DFT results

O/Ru(0001) after exposure to 30 L of O₂ at 400 K | BEEF-vdW (VASP, hop ceiling: 10) | ΔE_ads for the last O atoms to adsorb -1.76 eV | mean Ead of atomic oxygen -2.21 eV
O-covered Be(0001) under a strain of -4% | PET-MAD (a learned potential) | adsorption energy ΔE_O at θ = 1/4 ML -4.25 eV | energy of adsorption of additional oxygen from 1/4 up to 1/2 monolayer coverage -3.73 eV | differential adsorption energy of oxygen on going from 1/2 to 1 monolayer -0.929 eV | perpendicular O vibrational frequency at 1/4 ML 540 cm^-1
In substituting for Si in plane 4 (site 4, 4 Si neighbors) at the a-Pt₀.₅₀Si₀.₅₀/Si interface, sample 1 | r²SCAN (VASP, relaxed, k points: 4, spin orbit: False) | segregation energy ΔE_seg vs. bulk -0.248 eV | shift in the Schottky barrier for electrons -0.140 eV | volume change on adding the dopant 9.36 Å^3
S hopping along Si⁰-Si²⁺-CH2(for O) at a Si(001)/SiO2 interface, model A (entry 10: Si-Si 2.37 Å, Si-O-Si 138°) | PET-MAD (a learned potential) | hop reaction energy (EFS − EIS) -0.0974 eV | E_mig 2.45 eV